SnInPt2 (space group P-6m2, no. 187) was studied in r²SCAN, where its ħω_p (intraband, unscreened) equals 7.37 eV, its lowest of the three principal unscreened plasma energies equals 5.40 eV, its lowest plasmon excitation energy equals 12.48 eV, its plasmonic quality factor −ε_1/ε_2 at 633 nm equals 0.91, its solar absorptance α_s (opaque) equals 34 % and its T_vis of a 10 nm film equals 42 %. Within r²SCAN, SnZnIrCa (space group Cmc2_1, no. 36) is found to have a ħω_p (intraband, unscreened) of 4.31 eV, a lowest of the three principal unscreened plasma energies of 2.55 eV, a lowest plasmon excitation energy of 13.68 eV, a plasmonic quality factor −ε_1/ε_2 at 633 nm of 0.50, a solar absorptance α_s (opaque) of 41 % and a T_vis of a 10 nm film of 39 %. Sn4CuRh3La2 (space group P-4m2, no. 115) was studied in r²SCAN, where its ħω_p (intraband, unscreened) equals 4.22 eV, its lowest of the three principal unscreened plasma energies equals 2.75 eV, its lowest plasmon excitation energy equals 13.28 eV, its plasmonic quality factor −ε_1/ε_2 at 633 nm equals 0.17, its solar absorptance α_s (opaque) equals 42 % and its T_vis of a 10 nm film equals 37 %. Within r²SCAN, Zn15Au2Sc2 (space group R-3m, no. 166) is found to have a ħω_p (intraband, unscreened) of 4.15 eV, a lowest of the three principal unscreened plasma energies of 3.90 eV, a lowest plasmon excitation energy of 12.42 eV, a plasmonic quality factor −ε_1/ε_2 at 633 nm of 0.06, a solar absorptance α_s (opaque) of 35 % and a T_vis of a 10 nm film of 21 %. BaLaZn2Si2 (space group P-3m1) was studied in r²SCAN, where its ħω_p (intraband, unscreened) equals 2.45 eV, its lowest of the three principal unscreened plasma energies equals 1.16 eV, its lowest plasmon excitation energy equals 11.85 eV, its solar absorptance α_s (opaque) equals 56 %, its T_vis of a 10 nm film equals 35 % and its hyperbolic bandwidth equals 0.00 eV. Within r²SCAN, In6RhGe2 (space group P-62m, no. 189) is found to have a ħω_p (intraband, unscreened) of 4.99 eV, a lowest of the three principal unscreened plasma energies of 4.42 eV, a lowest plasmon excitation energy of 12.69 eV, a plasmonic quality factor −ε_1/ε_2 at 633 nm of 0.54, a solar absorptance α_s (opaque) of 27 % and a T_vis of a 10 nm film of 12 %. Within r²SCAN, Ga5Nb2 (space group P4/mbm, no. 127) is found to have a ħω_p (intraband, unscreened) of 3.14 eV, a lowest of the three principal unscreened plasma energies of 2.98 eV, a lowest plasmon excitation energy of 16.61 eV, a solar absorptance α_s (opaque) of 44 %, a T_vis of a 10 nm film of 21 % and a hyperbolic bandwidth of 0.00 eV. Within r²SCAN, In4Sr3Ba (space group P4/mmm, no. 123) is found to have a ħω_p (intraband, unscreened) of 4.35 eV, a lowest of the three principal unscreened plasma energies of 3.63 eV, a lowest plasmon excitation energy of 9.77 eV, a plasmonic quality factor −ε_1/ε_2 at 633 nm of 0.53, a solar absorptance α_s (opaque) of 35 % and a T_vis of a 10 nm film of 34 %. Within r²SCAN, Al3Au4ScLa2 (space group P-4m2, no. 115) is found to have a ħω_p (intraband, unscreened) of 3.29 eV, a lowest of the three principal unscreened plasma energies of 2.21 eV, a lowest plasmon excitation energy of 11.91 eV, a plasmonic quality factor −ε_1/ε_2 at 633 nm of 0.28, a solar absorptance α_s (opaque) of 41 % and a T_vis of a 10 nm film of 29 %. AlZn3Ag12 (space group P4/mmm, no. 123) was studied in r²SCAN, where its ħω_p (intraband, unscreened) equals 7.63 eV, its lowest of the three principal unscreened plasma energies equals 7.38 eV, its plasmonic quality factor −ε_1/ε_2 at 633 nm equals 2.4, its solar absorptance α_s (opaque) equals 14 %, its T_vis of a 10 nm film equals 39 % and its hyperbolic bandwidth equals 0.00 eV. Ga2ZnNiSc4 (space group R-3m, no. 166) was studied in r²SCAN, where its ħω_p (intraband, unscreened) equals 3.33 eV, its lowest plasmon excitation energy equals 13.81 eV, its solar absorptance α_s (opaque) equals 49 %, its T_vis of a 10 nm film equals 25 %, its hyperbolic bandwidth equals 0.00 eV and its average interband contribution to Im(ε) in the 800–2500 nm range equals 22. CoV5 (space group Cmmm, no. 65) was studied in r²SCAN, where its ħω_p (intraband, unscreened) equals 4.93 eV, its lowest of the three principal unscreened plasma energies equals 3.94 eV, its lowest plasmon excitation energy equals 12.54 eV, its plasmonic quality factor −ε_1/ε_2 at 633 nm equals 0.13, its solar absorptance α_s (opaque) equals 36 % and its T_vis of a 10 nm film equals 17 %. InNb4C2P (space group P-6m2, no. 187) was studied in r²SCAN, where its ħω_p (intraband, unscreened) equals 4.26 eV, its lowest of the three principal unscreened plasma energies equals 3.09 eV, its lowest plasmon excitation energy equals 20.35 eV, its solar absorptance α_s (opaque) equals 46 %, its T_vis of a 10 nm film equals 21 % and its hyperbolic bandwidth equals 0.00 eV. Within r²SCAN, Au6Cu2Mg (space group C2/m, no. 12) is found to have a ħω_p (intraband, unscreened) of 7.11 eV, a lowest of the three principal unscreened plasma energies of 6.34 eV, a plasmonic quality factor −ε_1/ε_2 at 633 nm of 2.3, a solar absorptance α_s (opaque) of 22 %, a T_vis of a 10 nm film of 46 % and a hyperbolic bandwidth of 0.00 eV. ZrAg2Au (space group I-4m2) was studied in r²SCAN, where its ħω_p (intraband, unscreened) equals 4.45 eV, its lowest of the three principal unscreened plasma energies equals 3.70 eV, its lowest plasmon excitation energy equals 11.26 eV, its plasmonic quality factor −ε_1/ε_2 at 633 nm equals 0.19, its solar absorptance α_s (opaque) equals 43 % and its T_vis of a 10 nm film equals 36 %. AlSc2Si2 (space group P4/mbm, no. 127) was studied in r²SCAN, where its ħω_p (intraband, unscreened) equals 3.36 eV, its lowest plasmon excitation energy equals 16.47 eV, its solar absorptance α_s (opaque) equals 47 %, its T_vis of a 10 nm film equals 18 %, its hyperbolic bandwidth equals 0.00 eV and its average interband contribution to Im(ε) in the 800–2500 nm range equals 26. CaGe3 (space group R-3m, no. 166) was studied in r²SCAN, where its ħω_p (intraband, unscreened) equals 5.54 eV, its lowest of the three principal unscreened plasma energies equals 4.10 eV, its lowest plasmon excitation energy equals 14.92 eV, its plasmonic quality factor −ε_1/ε_2 at 633 nm equals 0.79, its solar absorptance α_s (opaque) equals 27 % and its T_vis of a 10 nm film equals 20 %. Zn6Ca5 (space group Cmmm, no. 65) was studied in r²SCAN, where its ħω_p (intraband, unscreened) equals 4.50 eV, its lowest of the three principal unscreened plasma energies equals 3.13 eV, its lowest plasmon excitation energy equals 10.93 eV, its plasmonic quality factor −ε_1/ε_2 at 633 nm equals 1.6, its solar absorptance α_s (opaque) equals 25 % and its T_vis of a 10 nm film equals 44 %. Within r²SCAN, Zn8Mg3Sr3 (space group Immm, no. 71) is found to have a ħω_p (intraband, unscreened) of 3.88 eV, a lowest of the three principal unscreened plasma energies of 3.46 eV, a lowest plasmon excitation energy of 11.00 eV, a plasmonic quality factor −ε_1/ε_2 at 633 nm of 1.0, a solar absorptance α_s (opaque) of 28 % and a T_vis of a 10 nm film of 28 %. Y6GeTe3S2 (space group C2/m, no. 12) was studied in r²SCAN+rVV10, where its ħω_p (intraband, unscreened) equals 3.55 eV, its lowest of the three principal unscreened plasma energies equals 2.53 eV, its lowest plasmon excitation energy equals 16.46 eV, its solar absorptance α_s (opaque) equals 57 %, its T_vis of a 10 nm film equals 50 % and its hyperbolic bandwidth equals 0.58 eV. Al2Cr (space group Pnma, no. 62) was studied in r²SCAN, where its ħω_p (intraband, unscreened) equals 3.57 eV, its lowest of the three principal unscreened plasma energies equals 2.15 eV, its lowest plasmon excitation energy equals 17.32 eV, its plasmonic quality factor −ε_1/ε_2 at 633 nm equals 0.15, its solar absorptance α_s (opaque) equals 39 % and its T_vis of a 10 nm film equals 22 %. Within r²SCAN, RuCrV2 (space group P4/mmm, no. 123) is found to have a ħω_p (intraband, unscreened) of 5.06 eV, a lowest of the three principal unscreened plasma energies of 5.01 eV, a lowest plasmon excitation energy of 10.52 eV, a solar absorptance α_s (opaque) of 40 %, a T_vis of a 10 nm film of 10 % and a hyperbolic bandwidth of 0.00 eV. AuLa3N (space group P4/mbm, no. 127) was studied in r²SCAN+rVV10, where its ħω_p (intraband, unscreened) equals 3.62 eV, its lowest of the three principal unscreened plasma energies equals 3.23 eV, its lowest plasmon excitation energy equals 11.80 eV, its plasmonic quality factor −ε_1/ε_2 at 633 nm equals 0.30, its solar absorptance α_s (opaque) equals 44 % and its T_vis of a 10 nm film equals 38 %. GaAg2Ca5 (space group I4/mcm, no. 140) was studied in r²SCAN, where its ħω_p (intraband, unscreened) equals 2.62 eV, its lowest plasmon excitation energy equals 10.33 eV, its plasmonic quality factor −ε_1/ε_2 at 633 nm equals 1.0, its solar absorptance α_s (opaque) equals 31 %, its T_vis of a 10 nm film equals 42 % and its hyperbolic bandwidth equals 0.00 eV.